[r²SCAN] trigonal Fe1 Pd2 Pt1 (P3m1, #156), spins up-up-down-down: calculated band-gap energy = 0.00 eV
[LDA] monoclinic C6H6S6 (P2_1/c, #14), +0.8% uniaxial strain along [010]: electron effective mass m* = 1.57 m₀
[DD-RSH-CAM] monoclinic C10H4Br2N4S4 (P2_1/c, #14), at 4 GPa: calculated lowest direct band-gap energy E_dir = 2.513 eV
[PBEsol] tetragonal Ag1 Au1 Pt6 Zn4 (I4/mmm, #139): calculated band-gap energy = 0.00 eV
[PBEsol] Zr6FeGa5 (Immm): lowest zone-centre optic mode frequency (negative when imaginary) = 77.47 cm⁻¹
[HSE06] rhombohedral Cs3 F4 K1 (R3m, #160): calculated band-gap energy = 6.96 eV
[PBEsol] cubic Co1 F3 (Pm-3m, #221): N(E) within ~0.2 eV of EF = 1.091 states/eV per atom, average electron speed at the Fermi level = 2.032 10⁵ m/s, DOS spin polarization near EF = -73.32 %, VRH shear modulus G = 49.71 GPa, E_Hill = 125.5 GPa, stiffness matrix element C11 = 219.5 GPa
[HSE12] orthorhombic Ba1 Fe1 P2 Pt1 (F222, #22), -4.5% uniaxial strain along [110], other dimensions held: calculated band-gap energy = 0.00 eV
[HSE06] delafossite YCuO2 (R-3m): E_f = -2.54 eV atom⁻¹
[r2SCAN+D3(BJ)] rhombohedral C1 O1 S1 (R3m, #160): atomic volume = 20.8 A^3/atom
[PBEsol] tetragonal Co1 Pd4 (I4/mmm, #139), spins up-up-down: average distance from each atom to its closest neighbor = 2.625 Å
[non-SCC DFTB+LJ (tight binding)] Mo3S4 (R-3), +4.5% shear strain between [11-20] and [0001]: strain energy Es = 12.64 meV/atom, shear stress component = 4.067 GPa